Sb₄S₃Te₃ [C2/m], (010)-oriented surface, 6.1 Å thick film / PBE (remark: doubtful: the gap is so narrow that the bands may be crossed or inverted) / calculated band gap 0.13 eV
Li2GeO3 [Cmc21], (100) surface, 9.6 Å film / PBE / electron affinity 2.32 eV
TiTaCN [R3m] / PBEsol+SOC / density of states within about 0.4 eV of the Fermi level 0.336 states/eV per atom
RuCuAl4 [P4/nmm], (100) surface, 10.3 Å film / PBE+rVV10L (remark: doubtful: it includes the strain energy of another functional's geometry) / surface energy 1.53 J/m2
BP [P6₃/mmc], ultrathin sheet, thickness of 2 layers / LDA / electron affinity 5.08 eV
CdHgTe2 [Pmc21], (110) surface, 4.0 Å film / PET-OMat-S (machine-learned potential) / surface energy 0.12 J/m2
Ga₃AlAs₃Sb [Cm], (010)-oriented surface, 4.1 Å thick film / HSE06@PBE / ionization potential 5.54 eV
Sc₄Al₃Cu [Im3̄m] / PW91 (remark: doubtful: it includes the strain energy of another functional's geometry) / energy of mixing from ScCu and ScAl in the Pm-3m structure 11.81 meV/atom
Ru, (111) surface slab, roughly 11 Å in thickness, outermost Ru sites occupied by Rh / PBE / work function 4.94 eV
Al₂PAs [R3m], Te_{As}, 1/7 substitution / PBEsol (remark: doubtful: it includes the strain energy of another functional's geometry) / substitution energy 1.08 eV
anti-rutile Ti₂N, neutral v_{N}, supercell of 24 atoms, under titanium-rich conditions / r2SCAN / formation energy 0.19 eV
SiC₂N₄ [Pn3̄m], Al_{C}, 1/8 substitution / PBE (remark: doubtful: the moment doesn't fit the electron count, so bands are partly filled on this k-mesh) / calculated widest gap near the Fermi level 3.025 eV / calculated gap between filled and empty levels 0.000 eV
MoSTe [P6₃mc], ultrathin sheet, number of layers: 1 / PBE+D3(BJ) / formation energy -0.46 eV/atom
Si₂GeO₆ [C2] / PBE / lattice constant a 8.804 Å / lattice constant b 5.005 Å / lattice constant c 5.576 Å
Al₂O₃ [R3̄], Ce_{Al} (site 2 of 3), 1/16 substitution / mBJ / net spin moment of the cell 1 μB / largest spin moment on one atom 0.858 μB
Ti4MoN5 [C2/m], neutral Ti vacancy (site 2 of 2), 30-atom cell, from the pure elements / LDA (remark: doubtful: it includes the strain energy of another functional's geometry) / formation energy 3.68 eV
Tl₂Ga₂SeTe₃ [Fmm2], neutral v_{Se}, 32 atoms per supercell / PBEsol / mean outward shift of the defect site's first shell of neighbours -0.204 Å / largest shift of a host atom 0.332 Å
BN [F-43m], (110) surface, 6.4 Å film / revTPSS / ionization potential 6.62 eV
ZrSi2N4 [Pm], O substituting for N (site 3 of 8), 6.25% O / r2SCAN+rVV10 / net spin moment of the cell 1 μB / largest spin moment on one atom 0.119 μB
CuScSe₂ [I4̄2d], (110)-oriented surface, 6.0 Å thick film / rev-vdW-DF2 / ionization potential 5.50 eV
L12 LaPd3 [Pm-3m], (111) surface, 9.8 Å film / PBE / density of states within about 0.2 eV of the Fermi level 0.331 states/eV per atom
Pt₂CoNiGa₃Al₃ [Pm] / PET-OMat-S (machine-learned potential) / shear modulus (Hill average) 61.77 GPa / Young's modulus (Hill average) 160.3 GPa / highest zone-centre vibration of the computed cell 356.2 cm⁻¹ / energy of mixing from Pt2Ni2Ga3Al3 and Pt2Co2Ga3Al3 in the Pm structure -2.338 meV/atom
NiSn₄ [Ccce] / r2SCAN (remark: doubtful: this method may have relaxed the cell to another structure than the given one) / volume 23.3 Å³/atom
Pt₂Se₂TeS [Pm] / r2SCAN / density of states within about 0.4 eV of the Fermi level 0.235 states/eV per atom
PdAu [R3̄m], (112̄0)-oriented surface, 5.7 Å thick film / PBE / surface energy 1.27 J/m2
InAs, (110) surface slab, ~9 Å thick / HSE06@PBE / calculated band gap 1.40 eV
Ta2NbCo3Ge2Si [Amm2] / PBE (remark: doubtful: the average over energy may be far from the value at the Fermi level itself, and can even change the other way) / density of states within about 0.4 eV of the Fermi level 0.766 states/eV per atom
CdZnSn₂O₆ [R3], neutral v_{O} (4-fold site), 40 atoms per supercell / PBE / calculated widest gap near the Fermi level 1.248 eV / calculated gap between filled and empty levels 1.248 eV
Ti2Mo2CN [Imm2], (100) surface, 8.4 Å film / PBE / surface energy 1.96 J/m2
MnOF [Pnma], ultrathin sheet, thickness of 2 layers / PBE+U / electron affinity 7.19 eV
SnBeS2 [Cm], sheet, 4 layers / r2SCAN+D3(BJ) / calculated smallest direct gap 2.469 eV
TaW₂N₃ [P6̄m2], (112̄0)-oriented surface, 7.3 Å thick film / rev-vdW-DF2 / density of states within about 0.2 eV of the Fermi level 0.442 states/eV per atom